a-SiO2 (4.1 OH/nm²), reaction O-[C4H12NSi]* + HfCl4 → O-HfCl3* + [C4H12NSi]Cl at a full inhibitor layer of bis(dimethylamino)dimethylsilane (bound by SiMe2(NMe2)2 + H* → SiC4H12N* + C2H7N; 2.1 per nm²), cell footprint 1.45 nm², gas pressure set to 10 Pa by transition-state theory on rev-vdW-DF2//r2SCAN+rVV10 (remark: not checked against measurements; from a constrained structure, not a true saddle; one patch of a glass that a learned potential made; other bonds change too; the slab has a lower form; with estimated vibrations) → base-10 logarithm of the per-site net rate in s⁻¹ at 150 °C, assuming no competing reactions -6.7, base-10 logarithm of the per-site net rate in s⁻¹ at 250 °C, assuming no competing reactions -5.7, base-10 logarithm of the per-site net rate in s⁻¹ at 350 °C, assuming no competing reactions -4.9